Relaxed structures from a DFT study of interstitial F in a stack of amorphous SiO2 between TaN(001) electrodes with 4.0 more O per nm²

They can include metastable forms and reference structures, such as a clean host or a free molecule. Learned potentials proposed many of the starting structures, and made any amorphous part.

A periodic cell (FN65O104Si47Ta65), relaxed in r2SCAN:
282
Lattice="11.2093 0 0 0 11.2093 0 0.1542 0.5646 28.8184" pbc="T T T"
N 0.019 0.734 0.036
Ta 10.783 2.907 0.005
N 1.7 3.233 0.024
Ta 9.904 7.299 0.026
N 0.89 7.588 0.022
N 8.606 2.364 0.073
N 6.012 4.179 0.061
N 10.279 5.058 0.133
N 3.358 5.949 0.081
N 7.701 6.817 0.088
Ta 7.184 8.939 0.074
Ta 9.11 0.226 0.22
Ta 2.236 1.034 0.178
N 8.174 4.714 1.614
Ta 5.179 8.58 1.991
Ta 4.166 1.682 2.118
N 6.411 2.012 2.12
N 4.03 3.893 2.083
N 1.12 5.28 2.073
N 5.509 6.362 2.107
Ta 9.546 9.484 2.121
Ta 2.603 10.256 2.052
Ta 11.043 0.601 2.23
N 10.779 2.855 2.201
Ta 1.88 3.244 2.211
Ta 3.234 5.933 2.224
N 9.906 7.265 2.183
Ta 0.949 7.482 2.247
N 3.028 8.094 2.179
N 7.425 8.825 2.238
Ta 6.8 10.921 2.178
N 8.843 0.453 2.279
N 1.978 1.106 2.333
Ta 8.533 2.669 2.299
Ta 6.189 4.233 2.278
Ta 10.175 5.011 2.3
Ta 7.741 6.67 2.307
N 0.531 9.703 2.277
N 4.689 10.746 2.276
Ta 3.811 3.645 4.247
N 5.029 8.404 4.226
N 4.384 1.477 4.287
Ta 1.319 5.574 4.26
Ta 5.708 6.338 4.272
Ta 9.834 7.026 4.287
N 2.57 10.225 4.327
N 6.925 11.171 4.311
Ta 9.157 0.183 4.421
N 0.078 0.886 4.368
Ta 6.398 2.158 4.356
N 8.518 2.338 4.441
Ta 10.595 2.938 4.371
N 1.592 3.395 4.406
Ta 8.163 4.621 4.388
N 3.546 5.835 4.422
N 0.685 7.716 4.421
N 9.403 9.21 4.358
Ta 2.9 7.972 4.538
Ta 7.193 8.929 4.464
Ta 0.333 9.881 4.521
Ta 4.772 10.536 4.514
Ta 2.238 1.268 4.567
N 5.946 4.24 4.555
N 10.384 5.018 4.636
N 7.76 6.788 4.625
N 8.902 0.393 6.521
Ta 11.136 0.551 6.537
Ta 4.179 1.664 6.503
N 6.438 1.96 6.548
Ta 5.294 8.605 6.477
Ta 2.422 10.116 6.548
Ta 6.772 10.924 6.487
Ta 8.682 2.577 6.612
Ta 1.806 3.197 6.59
N 3.818 3.842 6.557
N 8.1 4.58 6.556
Ta 3.274 5.998 6.604
N 9.979 7.17 6.629
Ta 1.004 7.554 6.576
Ta 9.44 9.428 6.582
N 2.057 1.027 6.742
N 10.847 2.752 6.685
N 1.231 5.377 6.653
N 5.576 6.365 6.663
N 3.177 8.128 6.685
N 7.425 8.781 6.697
N 4.566 10.704 6.684
Ta 5.907 4.154 6.802
N 0.343 9.603 6.798
Ta 10.341 4.932 6.872
Ta 7.827 6.639 6.868
N 4.234 1.613 8.64
N 6.816 11.064 8.618
Ta 6.382 2.139 8.713
N 8.604 2.394 8.723
N 3.386 5.88 8.73
N 5.155 8.502 8.659
N 2.502 10.207 8.739
Ta 8.99 11.339 8.701
N 11.144 0.673 8.75
N 1.765 3.27 8.809
Ta 8.218 4.598 8.758
Ta 9.809 7.132 8.757
N 0.832 7.535 8.771
Ta 2.889 8.062 8.811
N 9.455 9.233 8.79
Ta 4.782 10.594 8.814
Ta 2.054 1.137 8.92
Ta 4.065 3.786 8.917
Ta 5.624 6.287 8.943
Ta 7.266 8.888 8.932
Ta 10.773 2.972 8.987
Ta 0.401 9.765 9.015
N 6.172 4.237 9.096
Ta 1.168 5.309 9.084
N 7.707 6.766 9.118
N 10.251 5.084 9.214
F 6.341 1.672 10.562
O 8.733 11.336 10.566
O 3.131 8.261 10.677
O 4.561 10.84 10.703
O 2.422 1.11 10.776
O 4.184 3.689 10.84
O 5.196 6.641 10.816
O 7.026 9.013 10.793
O 10.856 2.534 10.935
O 0.163 9.587 10.894
O 1.49 5.389 11.001
O 9.467 7.885 11.645
Si 3.649 0.546 11.702
Si 4.187 7.566 11.694
O 9.132 4.139 11.814
O 6.696 3.506 11.993
Si 5.098 3.202 12.092
Si 10.429 9.162 12.149
Si 8.434 11.381 12.135
Si 9.941 2.784 12.237
Si 6.526 9.298 12.317
O 4.511 1.707 12.426
O 7.52 5.998 12.399
Si 1.934 5.689 12.542
O 5.021 8.721 12.501
O 8.792 1.665 12.574
O 3.206 6.707 12.648
O 6.947 10.854 12.586
Si 7.798 4.43 12.706
O 9.543 10.36 12.739
Si 8.437 7.25 12.809
O 2.93 10.803 12.802
O 0.638 6.185 13.347
O 7.456 8.418 13.308
O 4.913 4.168 13.363
O 11.25 8.647 13.438
O 2.395 4.471 13.502
O 10.505 3.016 13.766
O 9.411 6.803 13.999
Si 10.969 7.216 14.166
O 8.201 4.133 14.267
Si 2.532 10.792 14.342
Si 3.745 4.494 14.388
O 1.055 11.425 14.801
Si 9.422 3.275 14.977
O 3.708 0.304 15.21
O 4.311 5.786 15.214
O 2.172 9.386 15.169
O 3.601 3.281 15.443
O 8.722 1.95 15.629
O 6.122 2.305 15.782
O 11.145 7.261 15.764
Si 1.079 10.313 16.038
O 10.176 4.001 16.236
Si 7.411 1.662 16.524
Si 4.78 2.887 16.475
O 10.908 9.674 16.575
O 7.117 11.282 16.707
Si 4.836 5.783 16.761
O 8.709 7.936 16.8
Si 3.584 11.482 16.843
Si 10.335 8.144 16.865
O 6.116 6.79 16.967
O 5.261 4.265 17.199
O 2.036 11.029 17.191
O 4.112 1.722 17.39
O 4.629 10.398 17.427
O 3.467 6.077 17.587
Si 10.878 3.684 17.674
Si 7.324 7.665 17.665
O 10.989 2.037 17.82
O 1.103 4.497 17.765
Si 6.182 10.571 17.847
O 7.538 2.299 18.04
O 6.747 9.099 18.096
O 10.839 7.69 18.305
Si 2.361 5.302 18.483
O 9.954 4.173 18.935
O 1.98 1.864 19.021
O 7.763 6.926 19.029
Si 0.499 1.265 19.069
O 6.252 11.53 19.155
O 3.188 4.195 19.347
O 1.774 6.51 19.373
O 0.515 10.872 19.353
Si 7.167 1.63 19.477
Si 0.374 7.248 19.661
Si 2.772 2.8 20.045
O 8.534 1.113 20.187
O 11.032 1.793 20.438
Si 9.819 4.839 20.415
O 10.68 6.183 20.421
O 3.984 1.824 20.458
O 6.366 2.624 20.518
Si 7.876 6.796 20.63
O 0.592 8.541 20.571
O 8.295 5.245 20.833
Si 0.471 10.118 20.812
O 7.705 10.083 21.11
O 1.808 3.221 21.296
O 6.616 7.557 21.426
O 8.94 7.809 21.408
Si 8.807 11.25 21.37
Si 5.181 2.034 21.504
O 10.264 10.559 21.475
Si 0.284 2.77 21.611
O 10.408 3.949 21.622
O 1.725 10.423 21.824
Si 7.686 8.716 21.962
O 5.978 0.851 22.283
O 8.532 0.75 22.816
O 4.305 2.654 22.768
O 0.235 1.967 22.992
Si 2.281 10.273 23.349
Si 7.089 1.062 23.459
O 7.67 9.24 23.486
O 3.512 11.349 23.527
O 2.825 8.82 23.867
Si 3.724 1.704 23.989
O 7.092 2.56 24.093
O 0.984 10.523 24.276
Si 0.735 2.247 24.489
O 2.3 1.961 24.677
O 0.762 3.841 24.725
O 6.645 11.311 24.664
O 8.576 7.546 24.915
Si 8.387 9.142 24.942
O 5.746 4.61 25.018
O 3.965 6.655 24.954
O 5.127 9.085 24.986
Si 3.731 8.265 25.103
O 9.679 10.106 25.05
O 4.755 2.067 25.179
O 10.464 5.771 25.153
Si 6.062 3.032 25.266
O 11.024 1.277 25.43
Si 11.098 10.841 25.399
Si 5.965 10.27 25.68
Si 0.269 4.782 25.912
Si 4.827 5.631 25.888
Si 9.357 6.614 25.935
O 7.37 9.526 26.235
O 3.121 8.535 26.611
O 8.412 5.543 26.696
O 6.676 2.776 26.757
O 1.264 5.702 26.817
O 0.386 10.362 26.846
O 5.11 11.035 26.779
O 10.796 3.711 26.944
O 3.986 4.625 26.86
O 5.693 6.622 26.852
O 10.052 7.654 26.954
Ta 8.263 4.917 28.483
Ta 3.19 8.692 28.52
N 5.297 8.952 28.543
N 2.682 10.717 28.628
N 4.466 2.1 28.697
Ta 6.517 2.576 28.663
Ta 1.388 6.003 28.726
Ta 5.814 6.933 28.739
N 9.488 9.923 28.718
Ta 4.898 11.074 28.732
Ta 3.944 4.29 28.769
Ta 0.471 10.278 28.768
N 7.04 11.709 28.791
